First-principles data

Compound; Symmetry; System; Functional; WF [eV]
Nb6Sn3C4; P-31m; (0001) surface; r2SCAN+rVV10; 5.21
Sn13Co2(20-1); #2; spin-paired calculation; DFT-r2SCAN; 4.25